Simulation summary

* TiLiCsF₆ [P312]: PBEsol bulk elastic modulus 25 GPa
* L12 Pt₃Ti, point defect Ir(Ti), 1 in every 8 substituted: r²SCAN+SOC substitution energy 4.30 eV
* PdMoHf₄ [P4/mmm], (110) face, 9.4-Å-thick slab: HSE06 work function φ 4.28 eV
* Sc3O [P63/mcm], neutral C interstitial, 24-atom cell: r2SCAN maximum host-atom displacement Δr_max 0.071 Å
* NiHfSi₂ [P4/nmm], (100) face, 7.3-Å-thick slab: r2SCAN density of states N(E) averaged over approximately E_F ± 0.2 eV 0.520 states/eV per atom
* L10 NiCo [P4/mmm], neutral point defect Va(Co), cobalt-rich, 32 atoms/cell: PBEsol formation energy E_f 1.71 eV
* SiGe [C2], Sn substituting for Ge (site 2 of 3), 1 in 15: LAK (remark: doubtful: it includes the strain energy of another functional's geometry) substitution energy 0.44 eV
* HgCdSSe [Pmn2₁]: HISS theoretical minimum direct band gap 1.288 eV, hole effective mass m_h* harmonically averaged over directions 0.292 m_0
* ikunolite (Bi4S3) [R-3m]: OFR2 density of states N(E) averaged over approximately E_F ± 0.4 eV 0.185 states/eV per atom
* ScOI [C2/m], sheet, thickness 1 layer: r²SCAN+D3(BJ) energy of cleavage 0.23 J m⁻²
* L12 Ni₃Si, point defect Zn(Ni), 1 in every 24 substituted: OFR2 density of states N(E) averaged over approximately E_F ± 0.4 eV 0.494 states/eV per atom
* HfCo₆Ge₄ [P-6m2]: HSE06 theoretical band gap 0.00 eV
* TiV2 [Fd-3m], neutral V vacancy, 24-atom cell: OFR2 density of states N(E) averaged over approximately E_F ± 0.4 eV 1.597 states/eV per atom
* CaV2O5 [P21/m], Br substituting for O (next to 3 V), 1 in 20: BLYP net spin magnetic moment per cell 1 Bohr magnetons, maximum local spin moment 1.564 Bohr magnetons
* Al₃NiCoIr [Amm2], (010) face, 8.2-Å-thick slab: r2SCAN maximum local spin moment 1.290 Bohr magnetons
* MoNb₄Ta₄ [I4/mmm], (110) face, 13.8-Å-thick slab: PBEsol theoretical band gap 0.00 eV